We ran PBEsol+DMFT on a (100) film of Hf2IrCo2 (about 10 Å thick (on the ordered crystal's own axes), with Ru for the outermost Co) and found that its computed band gap is 0.00 eV.
When the (010) surface of Ru4Ni [Immm] (7.4 Å film) is calculated with DFT-HSE06, the computed band gap is 0.00 eV.